Compound, Space group, Case, Functional, Result
Hf₂Zr₃N₄ (0001), P-3m1, slab: large, RPBE, CO adsorption energy (RPBE) -2.889 eV
KHoSe₂, R-3m, -, r2SCAN+rVV10, ρ 5.35 g/cc; energy above the convex hull of competing phases -201 meV atom⁻¹
Sc₄Bi₃Se, Cmmm, -, r2SCAN+rVV10, ρ 7.32 g/cc; energy above the convex hull of competing phases 43 meV atom⁻¹; cohesive energy of the solid 4.47 eV/atom; Fermi-level density of states 0.33 per eV per atom
YSI, Pmmn, -, optB86b-vdW, mean atomic volume 33.5 Å^3/atom
Ba₅O₄ (0 0 1), I4/m, -, r²SCAN, specific surface energy 0.26 J m-2
Zn₂Ge₂AsP₃ (3 0 -1), C2, -, r²SCAN, specific surface energy 0.87 J m-2
BaSrZrSnO₆ (1 1 0), P4/nmm, -, r2SCAN+rVV10, specific surface energy 1.35 J m-2
SnNb2O6, C2/c, -, "r2SCAN (on a learned potential's structures, which DFT didn't relax again where its forces were small, with any size correction from that potential's own relaxations)", diffusion barrier of oxygen vacancies along the easiest route 0.87 eV